According to r²SCAN+rVV10, ZrN(100) slab, initially bare, with S surface coverage of 19.1 atoms per square nanometre (0.84 nm² cell) (remark: a rebuilt layer, which a real surface needn't reach; from a provisional projection; the slab may be too thin) has a mean pre-modification ICOHP of the unbroken back bonds to N for a lifted surface Zr atom that binds 4 added S of -3.28 eV and a mean ICOHP of unbroken Zr–N backbonds after surface modification (lifted surface Zr bound to 4 added S) of -5.37 eV.